C1 Ge3 Mo2 Sn2 [Pmm2, No. 25]
functional: PET-OMat-S (machine-learned potential)
formation enthalpy: 0.63 eV per atom

Al4 Er1 Nb1 [F-43m, No. 216]
functional: r²SCAN
calculated band gap: 0.00 eV